According to PBE+D3(BJ), a (10-10)-oriented surface of wurtzite TeZn (7.4 Å film) has an EA of 3.3 eV. Experimentally, TeZn (cubic, F-43m) has an electron affinity of 3.5 eV.